DFT results

Calculations on AlB5N6 (#189) with r2SCAN+rVV10 yield a highest zone-centre vibration of the computed cell of 1434 cm⁻¹.
With r²SCAN, we obtain for a V_Lu (q = 0) center in rubidium lutetium oxide RbLuO2 (#194) (32-site supercell) a mean outward shift of the defect site's first shell of neighbours of 0.273 Å and a largest shift of a host atom of 0.276 Å.
Calculations on the copper nickel telluride Cu3NiTe4 (#215) with GGA-PBEsol yield a Poisson's ratio (Hill average) of 0.335, a longitudinal speed of sound in a polycrystal of 2.631 km/s, a transverse speed of sound in a polycrystal of 1.311 km/s and an elastic Debye temperature of 155.6 K.
With OFR2, we obtain for Ti2TaSi5Ge (#1) a density of states within about 0.4 eV of the Fermi level of 0.315 states/eV per atom.